Computed values

According to MACE-MPA-0 (machine-learned potential), hollandite Ir4KO8 (space group I4/m) (+2% uniaxial strain along [001]) has an E_strained − E_unstrained of 3.215 meV atom⁻¹ and a σ_uniaxial (tensile > 0) of 4.226 GPa. At the PET-OMat-S (machine-learned potential) level, CrB (space group Cmcm) (-2% uniaxial strain along [010]) shows an E_strained − E_unstrained of 5.937 meV atom⁻¹ and a σ_uniaxial (tensile > 0) of -11.45 GPa. At the PET-OMAD-S (machine-learned potential) level, rhombohedral zirconium hafnium oxide (Zr4HfO10) (space group R-3m) (+2% biaxial strain in the (0001) plane, other dimensions held) shows an E_strained − E_unstrained of 13.56 meV atom⁻¹ and an average in-plane stress (tensile positive) of 9.594 GPa. According to PET-OMat-S (machine-learned potential), ZrTa5C6 (space group P-3m1) (+2% uniaxial strain along [11-20], other dimensions held) has an E_strained − E_unstrained of 7.149 meV atom⁻¹ and a σ_uniaxial (tensile > 0) of 9.789 GPa. At the SevenNet-l3i5 (machine-learned potential) level, orthorhombic Nb4AsP3 (space group Pmm2) (+0.75% uniaxial strain along [010]) shows an E_strained − E_unstrained of 0.577 meV atom⁻¹ and a σ_uniaxial (tensile > 0) of 1.469 GPa. At the Stillinger-Weber (force field) level, hexagonal zinc telluride (space group P6_3mc) (-0.75% uniaxial strain along [11-20]) shows an E_strained − E_unstrained of 0.271 meV atom⁻¹ and a σ_uniaxial (tensile > 0) of -0.407 GPa. At the PET-OMAD-S (machine-learned potential) level, Ta3Nb3As2P4 (space group Cm) (-3% biaxial strain in the (001) plane) shows an E_strained − E_unstrained of 25.30 meV atom⁻¹ and an average in-plane stress (tensile positive) of -8.908 GPa. At the PBEsol+D3(BJ) level, zinc-blende indium phosphide (space group F-43m) (-1% biaxial strain in the (001) plane) shows an E_strained − E_unstrained of 1.424 meV atom⁻¹ and an average in-plane stress (tensile positive) of -0.923 GPa. At the DFT-LDA level, Zr2Se3Te (space group Cm) (-1% biaxial strain in the (100) plane) shows an E_strained − E_unstrained of 1.977 meV atom⁻¹ and an average in-plane stress (tensile positive) of -1.205 GPa. At the PET-OMAD-S (machine-learned potential) level, orthorhombic magnesium scandium germanide (MgScGe2) (space group Amm2) (+0.8% biaxial strain in the (001) plane) shows an E_strained − E_unstrained of 1.244 meV atom⁻¹ and an average in-plane stress (tensile positive) of 1.294 GPa. At the DFT (PBE) level, orthorhombic Ga5AsSb4 (space group Imm2) (+0.75% uniaxial strain along [100]) shows an E_strained − E_unstrained of 0.327 meV atom⁻¹ and a σ_uniaxial (tensile > 0) of 0.523 GPa. At the SevenNet-0 (machine-learned potential) level, orthorhombic titanium monoselenide (space group Pnma) (+1.6% uniaxial strain along [100]) shows an E_strained − E_unstrained of 0.886 meV atom⁻¹ and a σ_uniaxial (tensile > 0) of 1.058 GPa. According to SevenNet-l3i5 (machine-learned potential), rhombohedral antimony (space group R-3m) (-0.75% uniaxial strain along [1-100]) has an E_strained − E_unstrained of 0.218 meV atom⁻¹ and a σ_uniaxial (tensile > 0) of -0.287 GPa. According to DFT (PBE), tetragonal PbCsBr2Cl (space group P4/mmm) (+2% biaxial strain in the (110) plane) has an E_strained − E_unstrained of 2.922 meV atom⁻¹ and an average in-plane stress (tensile positive) of 0.576 GPa. According to SevenNet-0+D3(BJ) (machine-learned potential), orthorhombic SnSiO4 (space group Cmmm) (+0.75% biaxial strain in the (001) plane) has an E_strained − E_unstrained of 1.421 meV atom⁻¹ and an average in-plane stress (tensile positive) of 2.987 GPa. At the Stillinger-Weber (force field) level, a two-dimensional structure of Mo2SeTe3 (+1% uniaxial strain in its plane, at right angles to a shortest lattice vector) shows an E_strained − E_unstrained of 0.928 meV atom⁻¹ and an in-plane uniaxial stress (+ tensile, − compressive) of 0.837 N/m. At the MACE-MPA-0 (machine-learned potential) level, tetragonal magnesium gadolinium germanide (MgGd2Ge2) (space group P4/mbm) (+1.5% uniaxial strain along [001]) shows an E_strained − E_unstrained of 1.921 meV atom⁻¹ and a σ_uniaxial (tensile > 0) of 1.777 GPa. At the GFN1-xTB (tight binding) level, monoclinic indium gallium nitride (InGaN2) (space group Cm) (+1.8% shear strain between [100] and [010]) shows an E_strained − E_unstrained of 0.506 meV atom⁻¹ and a shearing stress (τ) of 0.601 GPa. At the DFT (PBEsol) level, zinc-blende copper(I) chloride (space group F-43m) (+4.5% uniaxial strain along [110]) shows an E_strained − E_unstrained of 4.094 meV atom⁻¹ and a σ_uniaxial (tensile > 0) of 1.678 GPa. At the PET-MAD-S 1.6 (machine-learned potential) level, RbC8 (space group P6/mmm) (-1% biaxial strain in the (0001) plane) shows an E_strained − E_unstrained of 4.626 meV atom⁻¹ and an average in-plane stress (tensile positive) of -5.681 GPa. At the rigid-ion Morse (force field) level, rhombohedral zinc metastannate (space group R32) (+1% biaxial strain in the (0001) plane) shows an E_strained − E_unstrained of 2.155 meV atom⁻¹ and an average in-plane stress (tensile positive) of 3.040 GPa. According to PET-OMAD-S+D3(BJ) (machine-learned potential), monoclinic yttrium scandium indium nitride (YSc3InN5) (space group Cm) (+1% biaxial strain in the (010) plane) has an E_strained − E_unstrained of 2.912 meV atom⁻¹ and an average in-plane stress (tensile positive) of 3.992 GPa. According to PET-OMat-S (machine-learned potential), hexagonal AlTi4GeC2 (space group P-6m2) (+1.2% biaxial strain in the (0001) plane) has an E_strained − E_unstrained of 4.143 meV atom⁻¹ and an average in-plane stress (tensile positive) of 3.917 GPa. According to DFT (PBEsol), TaV2MoCN3 (space group P3m1) (+2.4% biaxial strain in the (0001) plane) (remark: doubtful: it includes the strain energy of another functional's geometry) has an E_strained − E_unstrained of 38.12 meV atom⁻¹. According to GFN1-xTB (tight binding), 3C-silicon carbide (+3% uniaxial strain along [110], other dimensions held) has an E_strained − E_unstrained of 12.49 meV atom⁻¹ and a σ_uniaxial (tensile > 0) of 11.59 GPa. According to PET-OMat-S (machine-learned potential), BaZnCO3F2 (space group P63/m) (-3% biaxial strain in the (10-10) plane) has an E_strained − E_unstrained of 6.854 meV atom⁻¹ and an average in-plane stress (tensile positive) of -2.899 GPa. According to r2SCAN meta-GGA, Ge3Si (space group P-6m2) (+3% uniaxial strain along [0001]) has an E_strained − E_unstrained of 9.777 meV atom⁻¹ and a σ_uniaxial (tensile > 0) of 4.904 GPa. According to PET-OMAD-S (machine-learned potential), stannite-type CZTS (+1.5% shear strain between [110] and [001]) has an E_strained − E_unstrained of 0.575 meV atom⁻¹ and a shearing stress (τ) of 0.616 GPa. According to DFT (PBEsol), trigonal magnesium zinc selenide (MgZnSe2) (space group P3m1) (+2.25% uniaxial strain along [0001]) has an E_strained − E_unstrained of 2.786 meV atom⁻¹ and a σ_uniaxial (tensile > 0) of 1.709 GPa. According to DFT (PBEsol), orthorhombic lead mercury zinc telluride (PbHg2ZnTe4) (space group Pmm2) (-0.5% biaxial strain in the (001) plane) has an E_strained − E_unstrained of 0.173 meV atom⁻¹ and an average in-plane stress (tensile positive) of -0.143 GPa. According to PET-MAD-S 1.6 (machine-learned potential), thiospinel Ni2CoS4 (space group Fd-3m) (-2% biaxial strain in the (100) plane) has an E_strained − E_unstrained of 7.601 meV atom⁻¹ and an average in-plane stress (tensile positive) of -4.304 GPa. According to SevenNet-l3i5 (machine-learned potential), orthorhombic intermetallic ScZrVMn (space group Pmmm) (+6.75% shear strain between [100] and [010]) (remark: not the ground state) has an E_strained − E_unstrained of 5.330 meV atom⁻¹ and a shearing stress (τ) of 1.474 GPa.